TiNb7 (space group I4/mmm), Hf-for-Nb substitution (site 1 of 3), substitution level 1/28
functional: DFT (r2SCAN)
ΔE_sub: 0.33 eV

In6AlSb7 (space group Cm), Ge-for-In substitution (site 4 of 6), substitution level 1/18
functional: r²SCAN+rVV10
remark: doubtful
ΔE_sub: 1.29 eV

Hf6Fe5Rh (space group C2/m), Zr-for-Hf substitution (next to 6 Fe, 6 Hf and 2 Rh), substitution level 1/12
functional: MACE-MPA-0 (machine-learned potential)
ΔE_sub: 0.27 eV

CaCuSn (space group P4/nmm), Mn-for-Cu substitution, substitution level 1/8
functional: DFT-PBEsol
ΔE_sub: 0.65 eV